DFT results

r²SCAN gives Ag$_{5}$Al$_{2}$ in C2/m a 11 component of the elastic stiffness tensor in Voigt notation of 150 GPa, a 12 component of the elastic stiffness tensor in Voigt notation of 101 GPa, a 13 component of the elastic stiffness tensor in Voigt notation of 74.2 GPa, a 22 component of the elastic stiffness tensor in Voigt notation of 133 GPa, a 23 component of the elastic stiffness tensor in Voigt notation of 90.9 GPa and a 33 component of the elastic stiffness tensor in Voigt notation of 160 GPa.
r²SCAN predicts that ZnBeSe$_{2}$ in I-42d has an occupation n_3d per Zn atom of 10, an occupied Zn 3d band center relative to the valence band maximum of -6.36 eV, an occupation n_4p per Se atom of 4.8 and an occupied Se 4p band center relative to the valence band maximum of -2.59 eV.
r²SCAN predicts that Zr$_{2}$Ni$_{2}$Al in P4/mbm has a ΔH$_{f}$ of -0.6 eV/atom.
r²SCAN predicts that YPdZn4 in Cmcm has an interband part of Im ε(ω) at a photon energy of 0.5 eV of 118, an interband part of Im ε(ω) at a photon energy of 0.75 eV of 77, an interband part of Im ε(ω) at a photon energy of 1 eV of 50, an interband part of Im ε(ω) at a photon energy of 1.25 eV of 32, an interband part of Im ε(ω) at a photon energy of 1.5 eV of 23 and an interband part of Im ε(ω) at a photon energy of 2 eV of 13.
r²SCAN gives DyRh2B2C in I4/mmm an occupation n_2p per C atom of 3.4 and an occupied C 2p band center relative to the Fermi level of -4.33 eV.
r²SCAN predicts that MnPd$_{6}$Cu$_{2}$ in C2/m has a 46 component of the elastic stiffness tensor in Voigt notation of -4.0 GPa.
r²SCAN gives Y$_{6}$CTe$_{3}$S$_{2}$ in C2/m an interband part of Im ε(ω) at a photon energy of 3 eV of 5.1 and an interband part of Im ε(ω) at a photon energy of 5 eV of 8.7.
r²SCAN+rVV10 predicts that C9H14N4O3 in Pc has an energy separation between the two highest valence bands of 0.00 eV.